DFT results

| formula | space group | functional | computed minimum direct band gap [eV] |
|---|---|---|---|
| KNH2 | P21/m | HSE06 | 3.58 |